compound, system, method, remark, "monolayer thickness (top atom of the uncoated surface to top atom of the molecules, excluding H) [Å]"
uncovered (10-10) surface of hexagonal wurtzite-type ZnO, "ordered monolayer of the amine C18H39N (R-NH2 → RNH2*, R = octadecyl), molecular coverage 4.47 nm⁻², 3 per periodic cell", rev-vdW-DF2, this kind of calculation missed its lab check, 19.1
hexagonal 4H-SiC(0001) with one OH per top-layer Si, "ordered monolayer of the silanetriol C11H27NO3Si (O-H* + R-Si(OH)3 → O-Si(OH)2R* + H2O, R = 11-aminoundecyl), molecular coverage 3.49 nm⁻², 2 per periodic cell", rev-vdW-DF2, this kind of calculation missed its lab check; on the hexagonally stacked one of this polytype's two terraces; the silanes aren't cross-linked, 11.8
uncoated RuO2(110) substrate, "ordered monolayer of the alcohol C12H26O (R-OH → RO* + H*, R = dodecyl, H* on a surface anion), molecular coverage 2.55 nm⁻², 1 per periodic cell", rev-vdW-DF2, "this kind of calculation missed its lab check; r2SCAN+rVV10's magnetism here may be an artefact; without spin, though the layer may be magnetic", 7.5
adsorbate-free Ta(110) surface, "ordered monolayer of the thiol C11H25NS (R-SH → RS* + ½ H2, R = 11-aminoundecyl), molecular coverage 4.35 nm⁻², 1 per periodic cell", rev-vdW-DF2, this kind of calculation missed its lab check, 14.1
uncoated TiN(100) substrate, "ordered monolayer of the amine C4H11N (R-NH2 → RNH2*, R = butyl), molecular coverage 4.48 nm⁻², 2 per periodic cell", rev-vdW-DF2, this kind of calculation missed its lab check, 5.8
uncoated ZrN(100) substrate, "ordered monolayer of the thiol C10H5F17S (R-SH → RS* + ½ H2, R = 1H,1H,2H,2H-perfluorodecyl), molecular coverage 3.18 nm⁻², 2 per periodic cell", rev-vdW-DF2, this kind of calculation missed its lab check, 13.4
uncoated RuAl(110) substrate, "ordered monolayer of the thiol C6HF5S (R-SH → RS* + ½ H2, R = pentafluorophenyl), molecular coverage 2.66 nm⁻², 1 per periodic cell", rev-vdW-DF2, "this kind of calculation missed its lab check; r2SCAN+rVV10's magnetism here may be an artefact; a packing with broken molecules is lower, so the layer may not last", 5.9
bare rutile TiO2(110), "ordered monolayer of the thiol C10H5F17S (R-SH → RS* + H*, R = 1H,1H,2H,2H-perfluorodecyl, H* on a surface anion), molecular coverage 2.61 nm⁻², 1 per periodic cell", rev-vdW-DF2, this kind of calculation missed its lab check; sensitive to the slab's thickness, 10.6
adsorbate-free Ir(111) surface, "ordered monolayer of the thiol C2H6S (R-SH → RS* + ½ H2, R = ethyl), molecular coverage 5.24 nm⁻², 1 per periodic cell", rev-vdW-DF2, this kind of calculation missed its lab check, 4.6
adsorbate-free Pt(111) surface, "ordered monolayer of the phosphonic acid C11H25O4P (R-PO(OH)2 → RPO3H* + ½ H2, R = 11-hydroxyundecyl), molecular coverage 4.28 nm⁻², 2 per periodic cell", rev-vdW-DF2, this kind of calculation missed its lab check, 16.0
adsorbate-free Ag(111) surface, "ordered monolayer of the phosphonic acid C7H9O3P (R-PO(OH)2 → RPO3H* + ½ H2, R = benzyl), molecular coverage 3.97 nm⁻², 2 per periodic cell", rev-vdW-DF2, this kind of calculation missed its lab check, 7.7
"bare tetragonal SrTiO3(001), TiO2-ended", "ordered monolayer of the phosphonic acid C4H11O3P (R-PO(OH)2 → RPO3H* + H*, R = butyl, H* on a surface anion), 3.3 molecules per nm², 1 per cell", rev-vdW-DF2, this kind of calculation missed its lab check, 5.6
bare Mo(110), "ordered monolayer of the thiol C11H25NS (R-SH → RS* + ½ H2, R = 11-aminoundecyl), 4.09 molecules per nm², 2 per cell", rev-vdW-DF2, this kind of calculation missed its lab check, 13.0
bare Co(0001), "ordered monolayer of the sulfonic acid C10H5F17O3S (R-SO3H → RSO3* + ½ H2, R = 1H,1H,2H,2H-perfluorodecyl), 3.81 molecules per nm², 2 per cell", rev-vdW-DF2, this kind of calculation missed its lab check, 15.5
pristine (0001) surface of hexagonal La2O3, "ordered monolayer of the amine C8H19N (R-NH2 → RNH2*, R = octyl), molecular coverage 2.99 nm⁻², 2 per periodic cell", rev-vdW-DF2, this kind of calculation missed its lab check, 7.5
uncoated AlN(10-10) substrate, "ordered monolayer of the carboxylic acid C13H23F3O2 (R-COOH → RCOO* + H*, R = 12,12,12-trifluorododecyl, H* on a surface anion), molecular coverage 2.59 nm⁻², 2 per periodic cell", rev-vdW-DF2, this kind of calculation missed its lab check, 10.9